First-principles data

r2SCAN+rVV10 gives Cs2BaU2Se7 (I4/mmm) a ΔEf of -1.61 eV/atom.
r2SCAN predicts that Cs2CaZn2O4 (C2/m) has a ΔEf of -1.84 eV/atom.
r2SCAN gives Re₂Sm₃O₉ (P-1, #2) a ΔEf of -2.87 eV/atom.
r2SCAN predicts that LuCa₂SbO₆ (R-3, #148) has a ΔEf of -2.93 eV/atom.
r2SCAN+rVV10 gives SrBa₃As₃ (P2₁3, #198) a ΔEf of -1.31 eV/atom.
r2SCAN gives Ga₄AgRhY₂ (Amm2, #38) a ΔEf of -0.68 eV/atom.
r2SCAN predicts that GaPt₂Si₂ (P6₃/mmc, #194) has a ΔEf of -0.64 eV/atom.
r2SCAN gives ScAg2Zn2 (Cm) a ΔEf of -0.19 eV/atom.
r2SCAN gives Al₅₁Cr₇Ca₄ (P-3m1, #164) a ΔEf of -0.14 eV/atom.
r2SCAN predicts that Zn₄ZrLa (P6/mmm, #191) has a ΔEf of -0.38 eV/atom.
r2SCAN+rVV10 gives TiCeRbSe₄ (P2₁/m, #11) a ΔEf of -1.68 eV/atom.
r2SCAN gives Pd₃NiTi₂ZrAs₄ (Pm, #6) a ΔEf of -0.80 eV/atom.
r2SCAN predicts that Sc3AuGa2 (P4/mmm) has a ΔEf of -0.71 eV/atom.
r2SCAN predicts that AuAgZr₄N₂ (Amm2, #38) has a ΔEf of -1.19 eV/atom.
r2SCAN predicts that YMnSi (P4/nmm) has a ΔEf of -0.67 eV/atom.
r2SCAN gives VSc₂C₃ (Pbam, #55) a ΔEf of -0.63 eV/atom.